{"compound": "Chevrel-phase KMo6S8", "method": "r2SCAN+D3(BJ)-ATM+SOC", "N(E) within ~0.4 eV of E_F [states/eV per atom]": 0.554}
{"compound": "tetragonal BePbSb2", "space_group": "I-42d", "method": "r2SCAN+D3(BJ)", "N(E) within ~0.4 eV of E_F [states/eV per atom]": 0.139}
{"compound": "orthorhombic Mg3Y2Cu2", "space_group": "Cmmm", "method": "rev-vdW-DF2", "N(E) within ~0.4 eV of E_F [states/eV per atom]": 0.686}
{"compound": "NbWMoS6", "space_group": "P3m1", "system": "neutral S interstitial, 36-atom cell", "method": "SOGGA", "remark": "doubtful: the cell, or its vacuum, may be too small for this result", "N(E) within ~0.4 eV of E_F [states/eV per atom]": 0.307}
{"compound": "monoclinic Y3Cu4Si2", "space_group": "C2/m", "system": "neutral Y vacancy defect (Vac_Y) (site 1 of 2), 27-atom supercell", "method": "DFT (PBEsol)", "N(E) within ~0.4 eV of E_F [states/eV per atom]": 0.548}
{"compound": "AgGa3Al", "space_group": "P63mc", "system": "neutral Ga vacancy (next to 3 Al and 9 Ga), 40-atom cell", "method": "r2SCAN meta-GGA", "N(E) within ~0.4 eV of E_F [states/eV per atom]": 0.330}
{"compound": "triclinic Sr8In2P", "space_group": "P-1", "method": "SOGGA", "N(E) within ~0.4 eV of E_F [states/eV per atom]": 0.906}
{"compound": "orthorhombic Sr2Zn4Ga3Ge", "space_group": "C222", "method": "r2SCAN+SOC", "N(E) within ~0.4 eV of E_F [states/eV per atom]": 0.336}
{"compound": "orthorhombic PtNi2Cu3Al6", "space_group": "Fmm2", "system": "Fe-for-Cu substitution (Fe_Cu) (next to 8 Al, 4 Cu and 2 Ni), substitution level 1/6", "method": "AM05", "N(E) within ~0.4 eV of E_F [states/eV per atom]": 0.369, "spin polarization P close to the Fermi level [%]": -4.60, "net spin magnetic moment per cell [Bohr magnetons]": 0.389, "highest spin moment of any atom [Bohr magnetons]": 0.409}
{"compound": "Sc4IrAl3", "space_group": "Pmmm", "system": "neutral Ir-on-Sc antisite (next to 4 Al, 4 Ir and 6 Sc), 32-atom cell", "method": "r2SCAN-L", "N(E) within ~0.4 eV of E_F [states/eV per atom]": 0.459}
{"compound": "rhombohedral VSnO2", "space_group": "R-3m", "method": "DFT-LDA", "N(E) within ~0.4 eV of E_F [states/eV per atom]": 0.730, "spin polarization P close to the Fermi level [%]": 81.90, "highest spin moment of any atom [Bohr magnetons]": 1.956}
{"compound": "Hf2V2C3", "space_group": "C2/m", "system": "Zr substituting for Hf, 1 in 10", "method": "vdW-DF3-opt2", "N(E) within ~0.4 eV of E_F [states/eV per atom]": 0.424}
{"compound": "orthorhombic YC2", "space_group": "Fmmm", "method": "DFT (PBEsol)", "N(E) within ~0.4 eV of E_F [states/eV per atom]": 0.260}
{"compound": "cubic TaWCr2", "space_group": "Fm-3m", "system": "vanadium-for-Cr substitution, substitution level 1/16", "method": "DFT (PBEsol)", "N(E) within ~0.4 eV of E_F [states/eV per atom]": 0.621}
{"compound": "Fe4PtPd3", "space_group": "Cmmm", "system": "neutral Pt vacancy, 32-atom cell", "method": "r2SCAN meta-GGA", "N(E) within ~0.4 eV of E_F [states/eV per atom]": 0.646, "spin polarization P close to the Fermi level [%]": -59.58, "net spin magnetic moment per cell [Bohr magnetons]": 55.18, "highest spin moment of any atom [Bohr magnetons]": 3.197}
{"compound": "cubic NbCo4Ag", "space_group": "F-43m", "system": "neutral antisite Nb on the Co sublattice (Nb_Co), 24-atom supercell", "method": "DFT (PBEsol)", "N(E) within ~0.4 eV of E_F [states/eV per atom]": 1.204, "spin polarization P close to the Fermi level [%]": -38.62, "net spin magnetic moment per cell [Bohr magnetons]": 8.487, "highest spin moment of any atom [Bohr magnetons]": 0.916}